DFT results

Crystal	Case	Method	Cu 2p3/2 BE (vs. E_F, one-point calibration to experiment) [eV]	Cu 2p3/2 CLS relative to the substrate component [eV]	Cu 2p3/2 core-level shift excluding final-state screening, relative to the same line of the substrate [eV]	ΔBE_final(Cu 2p3/2) vs. substrate peak [eV]
bare Cu(100) surface	surface Cu atom (bonded to 8 Cu, and to O of the adsorbate; 0.1 Å above the adsorbate-free surface's top heavy atom; one of 4 alike) beside intact adsorbed OH, coverage 0.99 per nm²	r2SCAN ΔSCF on r2SCAN+rVV10 geometries	932.38	-0.42	-0.68	0.26